Calculated properties

[MACE-MPA-0 (machine-learned potential)] CaFeS2O8 [C2/m]: bulk modulus B_0 = 55 GPa
[GGA-PBEsol] AgIn5S4Se4 [P-42m]: bulk modulus B_0 = 30 GPa
[GGA-PBEsol] TiSi3O8 [P2/m]: bulk modulus B_0 = 273 GPa
[HSE] Ba2LuO3F [P4/nmm]: bulk modulus B_0 = 86 GPa
[GGA-PBEsol] aluminum orthovanadate [Cmcm]: bulk modulus B_0 = 114 GPa
[r²SCAN] LuInSi2O7 [C2]: bulk modulus B_0 = 161 GPa
[SevenNet-l3i5 (machine-learned potential)] Ti4NbV3Si4 [I-42m]: bulk modulus B_0 = 166 GPa
[GGA-PBEsol] TiPd2Zn [I4/mmm]: bulk modulus B_0 = 179 GPa
[HSE] NaBeAs [P4/nmm]: bulk modulus B_0 = 49 GPa
[GGA-PBEsol] TaSiC2 [P63mc]: bulk modulus B_0 = 210 GPa
[rVV10] Ta2WPtSe8 [P3m1]: bulk modulus B_0 = 43 GPa
[GGA-PBEsol] PNSe [I212121]: bulk modulus B_0 = 29 GPa
[GGA-PBEsol] CdSiN2 [I-42d]: bulk modulus B_0 = 189 GPa
[GGA-PBEsol] Mn4Al3GaGe4 [I4mm]: bulk modulus B_0 = 137 GPa
[MACE-MPA-0 (machine-learned potential)] CuAl3Ga2O8 [Imm2]: bulk modulus B_0 = 189 GPa
[PET-OMAD-S (machine-learned potential)] Zr3CN2 [Cm]: bulk modulus B_0 = 207 GPa
[r²SCAN] TiPtSi [Pnma]: bulk modulus B_0 = 204 GPa
[LDA] CdZn3S2Se2 [Amm2]: bulk modulus B_0 = 73 GPa
[SevenNet-l3i5 (machine-learned potential)] Sc6Se5S [P-62m]: bulk modulus B_0 = 82 GPa
[PET-OMAD-S (machine-learned potential)] Hf2GaC [R3m]: bulk modulus B_0 = 130 GPa
[LDA] TiN [F-43m]: bulk modulus B_0 = 228 GPa [experiment: TiN (Fm-3m): bulk modulus 277 GPa]
[GGA-PBEsol] LaZnGa [Ima2]: bulk modulus B_0 = 63 GPa
[GGA-PBEsol] Fr2AgScBr2Cl4 [I4/mmm]: bulk modulus B_0 = 28 GPa
[GGA-PBEsol] CsCd2BO3BrCl [R3]: bulk modulus B_0 = 25 GPa
[SevenNet-0 (machine-learned potential)] BaSr2CaO4 [P4/mmm]: bulk modulus B_0 = 83 GPa
[PET-OMat-S (machine-learned potential)] NbOsSb [F-43m]: bulk modulus B_0 = 174 GPa
[AFQMC] aluminum antimonide [F-43m]: bulk modulus B_0 = 62 GPa [experiment: bulk modulus 58 GPa (zincblende)]
[SevenNet-0 (machine-learned potential)] Zn3In2Te2 [R-3m] (remark: doubtful: it relaxed to a cell whose proportions differ from the given one's by over 8%): bulk modulus B_0 = 28 GPa
[PET-OMAD-S (machine-learned potential)] KNaLi2Be4Sb4 [C2/m]: bulk modulus B_0 = 37 GPa
[GGA-PBEsol] ZnPb5Se6 [C2/m]: bulk modulus B_0 = 52 GPa
[GGA-PBEsol] Pt2CuZn [Pmm2]: bulk modulus B_0 = 209 GPa
[GGA-PBEsol] V6PtIn [Pm-3]: bulk modulus B_0 = 201 GPa